DFT results

According to DFT (PBEsol), the band of the O-H stretch of weakly hydrogen-bonded OH bonded to Si and Zn (one mode per cell) at the reacting site before the step Zn-O-H* + Hf(NMe2)4 → Zn-O-Hf(NMe2)3* + HNMe2 (earlier: ZnMe2 binds at O-H and loses Me as CH4, then H2O replaces the grafted group's Me with OH, releasing CH4) on α-cristobalite SiO2(101) with a single-silanol density of 4.9 nm⁻² (in-plane cell area of 1.6 nm²) (remark: not checked against measurements) has an infrared intensity (per cell, field normal to the surface) of 0.0 km/mol.